Computed values

| Crystal | Case | Theory | Remark | Result |
|---|---|---|---|---|
| CH2NH2* → CH2* + NH2* on Si-terminated tetragonal MoSi2(112) | - | r2SCAN+rVV10//rev-vdW-DF2 | the same calculation in rev-vdW-DF2 missed its lab check | Ea from the adsorbed reactant 1.05 eV |
| the reaction Ir(acac)2* → Ir(CH3C(O)CC(CH3)O)(acac)* + H* on Ir(211) | acac: acetylacetonate | r2SCAN+rVV10//rev-vdW-DF2 | the same calculation in rev-vdW-DF2 missed its lab check | Ea from the adsorbed reactant 0.70 eV |
| reaction Mo(acac)* → Mo(CH3C(O)CHC(CH2)O)* + H* on Mo(321) | acac: acetylacetonate | r2SCAN+rVV10//rev-vdW-DF2 | the same calculation in rev-vdW-DF2 missed its lab check | Ea from the adsorbed reactant 0.47 eV |
| loss of one H atom from adsorbed CoH(PF2) to the Al/Co-terminated CoAl(110) surface, leaving Co(PF2)* and H* | - | optB88-vdW//rev-vdW-DF2 | the same calculation in rev-vdW-DF2 missed its lab check | Ea from the adsorbed reactant 0.17 eV |
| SiH2(CH3)2(ads) → SiH2CH3(ads) + CH3(ads) on Cu(111) | - | r2SCAN+rVV10//rev-vdW-DF2 | the same calculation in rev-vdW-DF2 missed its lab check; only an estimate, as no saddle converged | Ea from the adsorbed reactant 1.01 eV; apparent activation energy relative to the gas-phase reactant 0.18 eV |
| elementary step *SiIN(C(CH3)(NCH(CH3)2))(CH(CH3)2) → *SiN(C(CH3)(NCH(CH3)2))(CH(CH3)2) + *I on the Co/Si termination of CoSi(100) | - | optB88-vdW//rev-vdW-DF2 | the same calculation in rev-vdW-DF2 missed its lab check; the top lies below the separated reactants or products | Ea from the adsorbed reactant 0.11 eV |
| surface reaction CH2NH2_ads → CHNH2_ads + H_ads on single-crystal Ru(10-15) | - | optB88-vdW//rev-vdW-DF2 | the same calculation in rev-vdW-DF2 missed its lab check | Ea from the adsorbed reactant 0.73 eV |
| the reaction Hf(NH2)I2* → HfI2* + NH2* on Hf/N-terminated HfN(100) | - | optB88-vdW//rev-vdW-DF2 | the same calculation in rev-vdW-DF2 missed its lab check | Ea from the adsorbed reactant 1.06 eV |
| hydrogen transfer from adsorbed CH3NCH2 to the Si-terminated HfSi(210) surface (b < c < a setting) to form adsorbed CH3NCH | - | optB88-vdW//rev-vdW-DF2 | the same calculation in rev-vdW-DF2 missed its lab check | Ea from the adsorbed reactant 0.58 eV; apparent activation energy relative to the gas-phase reactant -1.06 eV |
| SiI3OCH(CH2N(CH3)2)(CH3)* → SiI3* + dmap* on the Ni/Si-terminated NiSi(111) surface | dmap: 1-dimethylamino-2-propoxide | RPBE//rev-vdW-DF2 | a lower path, on which other bonds change too, may exist; it probably has a faster way to split; only an estimate, as no saddle converged | Ea from the adsorbed reactant 1.55 eV; apparent activation energy relative to the gas-phase reactant 1.63 eV |
| CH3NCH_ads → CH2NCH_ads + H_ads on silicon-terminated TaSi2(10-12) | - | RPBE//rev-vdW-DF2 | - | Ea from the adsorbed reactant 1.34 eV |
| reaction cyclo[CCCHCHCHCH]* → CCHCHCHCHC* on Si-terminated C54-TiSi2(111) | - | r2SCAN+rVV10//rev-vdW-DF2 | the same calculation in rev-vdW-DF2 missed its lab check; the surface itself rearranges; a much lower path may exist | Ea from the adsorbed reactant 2.26 eV |
| surface reaction CCHCHCO_ads → CCHCHC_ads + O_ads on single-crystal Rh(211) | - | rev-vdW-DF2 | this method missed its lab check | Ea from the adsorbed reactant 0.98 eV |
| the reaction cyclo[CH(O)CHCHCHCH]* → cyclo[CCHCH(O)CHCH]* + H* on W(110) | - | r2SCAN+rVV10//rev-vdW-DF2 | the same calculation in rev-vdW-DF2 missed its lab check | Ea from the adsorbed reactant 0.81 eV |
| the reaction Ti(CH3NCH2)(N(CH3)2)2(Cp)* → Ti(N(CH3)2)2(Cp)* + CH3NCH2* on Al-terminated γ-TiAl(110) | - | optB88-vdW//rev-vdW-DF2 | the same calculation in rev-vdW-DF2 missed its lab check; the program warned about an electronic state | Ea from the adsorbed reactant 0.41 eV |
| reaction AlH2(hfac)* → AlH2* + hfac* on Al-terminated θ-CuAl2(001) | hfac: hexafluoroacetylacetonate | optB88-vdW//rev-vdW-DF2 | the same calculation in rev-vdW-DF2 missed its lab check; DFT didn't follow the whole path | Ea from the adsorbed reactant 0.91 eV; apparent activation energy relative to the gas-phase reactant -2.05 eV |
| the reaction CH3NH* → CH3* + NH* on Al-terminated Al3Ta(110) | - | r2SCAN+rVV10//rev-vdW-DF2 | the same calculation in rev-vdW-DF2 missed its lab check; the program warned about an electronic state | Ea from the adsorbed reactant 2.06 eV |
| CH2NH2(ads) → CH2(ads) + NH2(ads) on NiSi2(111) with Si termination | - | r2SCAN+rVV10//rev-vdW-DF2 | the same calculation in rev-vdW-DF2 missed its lab check | Ea from the adsorbed reactant 1.00 eV |
| the reaction COH* → CO* + H* on Si-terminated Mo3Si(110) | - | rev-vdW-DF2 | this method missed its lab check | Ea from the adsorbed reactant 0.41 eV |
| CH3NH(ads) → CH3(ads) + NH(ads) on Al3Ti(110) with Al termination | - | rev-vdW-DF2 | this method missed its lab check | Ea from the adsorbed reactant 1.75 eV |
| reaction AlH3(N(CH3)3)* → AlH2(N(CH3)3)* + H* on Al/Ni-terminated NiAl(110) precovered with 2.4 acac per nm² | 1.64 nm² cell, acac: acetylacetonate | r2SCAN+rVV10//rev-vdW-DF2 | the same calculation in rev-vdW-DF2 missed its lab check on clean surfaces' barriers | Ea from the adsorbed reactant 0.24 eV; apparent activation energy relative to the gas-phase reactant -1.93 eV |
| loss of one Cl atom from adsorbed AlClI2 to the Al/Sc-terminated Al3Sc(111) surface, leaving AlI2* and Cl* | - | optB88-vdW//rev-vdW-DF2 | the same calculation in rev-vdW-DF2 missed its lab check | Ea from the adsorbed reactant 0.30 eV; apparent activation energy relative to the gas-phase reactant -2.05 eV |
| reaction Mo(N(CH3)2)3(NH)* → Mo(N(CH3)2)3N* + H* on Mo/N-terminated β-Mo2N(001) | - | RPBE//rev-vdW-DF2 | - | Ea from the adsorbed reactant 0.87 eV |
| the reaction AlHF* → AlF* + H* on Al-terminated RuAl(100) | - | r2SCAN+rVV10//rev-vdW-DF2 | the same calculation in rev-vdW-DF2 missed its lab check | Ea from the adsorbed reactant 1.06 eV |
| the reaction SiHCl3* → SiHCl2* + Cl* on Si-terminated NbSi2(10-12) | - | rev-vdW-DF2 | this method missed its lab check; the path may rise further; only an estimate, as no saddle converged | Ea from the adsorbed reactant 0.05 eV; apparent activation energy relative to the gas-phase reactant -0.34 eV |
| the reaction CH2C(CH)CH2* → CH2CCH2* + CH* on Al/Rh-terminated RhAl(110) | - | RPBE//rev-vdW-DF2 | the saddle has no imaginary mode on a rigid slab | Ea from the adsorbed reactant 0.85 eV |
| the reaction HCO* → CO* + H* on N-terminated ε-TaN(10-11) | - | RPBE//rev-vdW-DF2 | the saddle has no imaginary mode on a rigid slab; the barrier may be too low, as DFT didn't follow the whole path | Ea from the adsorbed reactant 1.21 eV |
| cyclo[CH(SiCl)CHCHCHCH]* -> (Cp)* + SiCl* on Si-terminated CoSi2(111) | - | rev-vdW-DF2 | this method missed its lab check | Ea from the adsorbed reactant 0.89 eV |